Calculated properties

α-cristobalite SiO$_2$ (101) with a trimethylsiloxy grafting density of 2.4 nm⁻² and a surface OH density of 2.4 nm⁻², O atom (in a molecule with no bond to the surface; bonded to H and C; accepting an H bond from O, donating an H bond to O) of intact adsorbed iPrOH, coverage 0.61 per nm² by r²SCAN ΔSCF on r²SCAN+rVV10 geometries (remark: its lab check passed, but had no case like this; one of several forms of this termination) => core-level O 1s binding energy (from the vacuum level of the adsorbate-free surface, calibrated to one measured line) 537.47 eV, core-level O 1s binding-energy shift (relative to the substrate's own line) 0.20 eV, initial-state part of the O 1s shift (relative to the substrate's own line) 0.08 eV, final-state (screening) part of the O 1s shift (relative to the substrate's own line) 0.12 eV
hydroxylated monoclinic HfO$_2$ ($\bar{1}$11) facet with 2.3 terminal OH and 2.3 μ-OH groups per nm², surface O atom (bonded to H and Hf, and to Ga of the adsorbate; accepting an H bond from O; 0.1 Å above the adsorbate-free surface's top heavy atom) beside intact adsorbed GaMe3, coverage 0.76 per nm² by HSE06 ΔSCF on r²SCAN+rVV10 geometries (remark: its lab check passed, but had no case like this) => core-level O 1s binding energy (from the vacuum level of the adsorbate-free surface, calibrated to one measured line) 536.65 eV, core-level O 1s binding-energy shift (relative to the substrate's own line) 1.45 eV
hydroxylated monoclinic ZrO2(-111), with 4.5 bridging OH per nm², O atom (in C6H17N2OZr; bonded to H and Zr, and to Zr of the surface) of the adsorbed product of the step O-Zr(NEtMe)3* + H2O → O-Zr(NEtMe)2(OH)* + HNEtMe (earlier: Zr(NEtMe)4 binds at O-H and loses NEtMe as HNEtMe), coverage 0.75 per nm² by HSE06 ΔSCF on r²SCAN+rVV10 geometries (remark: its lab check passed, but had no case like this; the product may have lower forms) => core-level O 1s binding energy (from the vacuum level of the adsorbate-free surface, calibrated to one measured line) 536.54 eV, core-level O 1s binding-energy shift (relative to the substrate's own line) 1.91 eV
amorphous Al$_2$O$_3$ surface with OH at an areal density of 7.2 nm⁻², surface O atom (bonded to H and Al, and to Al of the adsorbate; 0.5 Å below the adsorbate-free surface's top heavy atom) beside intact adsorbed AlMeCl2, coverage 0.90 per nm² by PBEsol ΔSCF on r²SCAN+rVV10 geometries (remark: its lab check passed, but had no case like this; one small patch, and a learned potential made the glass; the surface is metastable, as it has a lower form) => core-level O 1s binding energy (from the vacuum level of the adsorbate-free surface, calibrated to one measured line) 538.10 eV, core-level O 1s binding-energy shift (relative to the substrate's own line) 2.06 eV
(2×2)-O_hcp/Ru(0001) at θ_O = 0.25, surface O atom (bonded to Ru, and to C of the adsorbate; 0.9 Å above the adsorbate-free surface's top heavy atom) beside intact adsorbed thiophene, coverage 0.99 per nm² by RPBE ΔSCF on r²SCAN+rVV10 geometries (remark: its lab check passed, but had no case like this; partly dissociated, with a bond stretched by over 18%; a bond of the surface opens) => core-level O 1s binding energy (from the Fermi level, calibrated to one measured line) 530.29 eV
amorphous InGaZnO$_4$ surface with OH at an areal density of 6.9 nm⁻², O atom (in C5HF6O2; bonded to C, and to Ga of the surface; one of 2 alike) of reacted hexafluoroacetylacetone (enol) (split into C5HF6O2 (on Ga) and H (on O)), coverage 0.86 per nm² by r²SCAN ΔSCF on r²SCAN+rVV10 geometries (remark: its lab check passed, but had no case like this; one small patch, and a learned potential made the glass; the surface is metastable, as it has a lower form; other products may be lower) => core-level O 1s binding energy (from the vacuum level of the adsorbate-free surface, calibrated to one measured line) 537.20 eV, core-level O 1s binding-energy shift (relative to the substrate's own line) 2.66 eV, initial-state part of the O 1s shift (relative to the substrate's own line) 1.75 eV, final-state (screening) part of the O 1s shift (relative to the substrate's own line) 0.91 eV
clean Co(0001), O atom (bonded to Mo, and to Co of the surface) of intact adsorbed MoO2Cl2, coverage 1.19 per nm² by PBEsol ΔSCF on r²SCAN+rVV10 geometries (remark: its lab check passed, but had no case like this; partly dissociated, with a bond stretched by over 18%; at best metastable, as a reacted form is lower) => core-level O 1s binding energy (from the Fermi level, calibrated to one measured line) 530.25 eV
pristine TiN(100), O atom (bonded to C; 6.2 Å above the adsorbate-free surface's top heavy atom) of intact adsorbed Mo(CO)6, coverage 0.86 per nm² by r²SCAN ΔSCF on r²SCAN+rVV10 geometries (remark: its lab check passed, but had no case like this; a charge-transfer final state, so the main line may lie higher) => core-level O 1s binding energy (from the Fermi level, calibrated to one measured line) 533.24 eV